First-principles data

Within PBEsol, Cu migration by the interstitial mechanism in cubic Sc2O3 [Ia-3] (path: the lowest for long-range travel, charge +1) (remark: not checked against measurements) is found to have a migration barrier of 0.20 eV. a polar o-phase (Pca21) Hf₀.₅Zr₀.₅O₂ (111) film with 5 layers of metal ions and vacuum on both sides (c-axis polarization, alternating hafnium and zirconium planes, uptake of 2 H₂O per face, negative face gaining 1 H⁺ from the positive face, both per 45 Å² cell) was studied in r2SCAN+rVV10 (remark: the same calculation in HSE06 missed its lab check; sensitive to the arrangement of H; the k-mesh can miss a band edge), where its bulk-referenced IP on the positive side of the polarization equals 6.20 eV and its bulk-referenced ionization potential of the negatively polarized surface equals 6.26 eV. Within RPBE on r2SCAN+rVV10 geometries, single V atom on freestanding 1H-MoS₂ monolayer with two adjacent S column vacancies (four S atoms missing) (remark: not checked against measurements; assumes that the spin changes freely; leaving the opening costs more) is found to have a ΔE‡ for passage through the sheet from the most stable site of 1.95 eV. the gas-phase dissociative ionization e⁻ + TiCl(OMe)3 → TiCl(OMe)2 + OCH3⁺ (rearranged) + 2 e⁻ was studied in r2SCAN-D4//ωB97X-D3(BJ) (remark: not checked against measurements), where its thermochemical onset at 0 K equals 11.53 eV. A Bi_Si center in diamond cubic silicon [Fd-3m] (defects of charge +1 at 1×10²⁰ cm⁻³, 300 K, single-mode relaxation time approximation, no scattering by free electrons or holes) was studied in r2SCAN + T-matrix and Boltzmann transport (remark: this method missed its lab check on dopants that give free carriers), where its 50% accumulation frequency of the lattice thermal conductivity equals 3.9 THz and its MFP below which phonons contribute 50% of the lattice thermal conductivity equals 72 nm. Within r2SCAN, near-interface trivalent silicon (two N back bonds, one O back bond), Si₄O₅N₂ on Si(001) (4.1 Å into the amorphous Si4O5N2 from interface 1, total charge 0, reaction: Si-H + H′2 → Si-H′ + HH′) (remark: one path at one site in one model; not checked against measurements) is found to have an IS energy vs. isolated neutral passivated site + H₂(g) of 0.06 eV, a relative energy of the transition structure (zero: neutral passivated defect alone + gaseous H₂) of 1.97 eV and an energy of the reaction end point, taking the isolated charge-neutral passivated site plus H₂(g) as zero of -1.04 eV. one Ir atom on a free-standing octahedral (1T) ZrS₂ monolayer missing one S atom from its upper face was studied in rev-vdW-DF2 on r2SCAN+rVV10 geometries (remark: not checked against measurements), where its through-layer migration barrier for an atom landing on the upper face, relative to its landing site equals 1.35 eV and its out-of-plane diffusion barrier across the sheet from the bottom side, from the landing site equals 1.93 eV. a threefold-coordinated As with a dangling bond (bonded to one Al, one Ga and one In) near the interface of Al₂O₃ on As-terminated (001) In₀.₅Ga₀.₅As (1.0 Å into the In0.5Ga0.5As from interface 2, the lower As-terminated (001) face of In0.5Ga0.5As against Al2O3, total charge 0, reaction: As-H + H2O → As-OH + H2) was studied in r2SCAN (remark: one path at one site in one model; an end point may not be fully relaxed; more than one step, with one saddle converged; the path dips below its start; not checked against measurements), where its E_a (forward) equals 1.12 eV. Within r2SCAN+rVV10//rev-vdW-DF2, AlH(CH₃) adsorbed on the Cu-precovered Al-terminated θ-CuAl₂(001) surface (21.9 Cu atoms/nm²) (slab cell with a surface area of 1.46 nm²) (remark: the same calculation in rev-vdW-DF2 missed its lab check on clean surfaces; the surface itself rearranges; a bond is so stretched that an adsorbate may be little more than its pieces; the layer rearranges into a lower form than its reference; an adsorbed state may be short-lived; the layer has a lower arrangement that the search missed; the layer is metastable) is found to have a formation energy from bulk Al and gaseous CH₄ of -1.22 eV and a ΔΔE_ads vs. clean surface (positive = weaker binding) of -1.26 eV. Within HSE06, interstitial hydrogen in amorphous indium zinc oxide (In:Zn = 1:2) (mean of the values at the individual sites) (remark: a learned potential made the glass; not checked against measurements; the RPA puts such levels lower in energy; some of its traps are shallow in r2SCAN, and may ionise in a larger cell) is found to have a (+/-) charge transition level below the CBM of -0.95 eV, an E_CBM − ε(+1/-1), with any energy-lowering hop made in each charge state of -0.95 eV and a charge transition level ε(+1/-1) below the CBM with the -1 state restricted to the hydride of -1.13 eV. Within optB88-vdW//rev-vdW-DF2, Br–H bond cleavage in adsorbed HBr on W(110), leaving Br* and H* (remark: not checked against measurements) is found to have a ΔE_r (each adsorbed species calculated separately) of -2.44 eV. Within PBE0-D3(BJ), the gas-phase reaction RhCp(CO)(N2) → RhCp(CO) + N2 (remark: not checked against measurements; a ground state's spin is unsure) is found to have an enthalpy of bond dissociation at 298 K of 114.9 kJ/mol and a ΔS of reaction at T = 298 K and p = 1 bar of 149 J/(mol K).